r²SCAN+rVV10 predicts that a Cl atom (bonded to 3 Ru of the surface) of reacted MoCl5 (split into Cl4Mo (on Ru) and Cl (on Ru)) on Ru(0001), with a quarter layer of O in hcp hollows (2×2) (coverage 0.99 per nm²) (remark: other products may be lower) has a shortest bond length Cl-Ru (to the surface) of 2.46 Å, a longest bond length Cl-Ru (to the surface) of 2.51 Å and a height above the adsorbate-free surface's top heavy atom of 0.8 Å.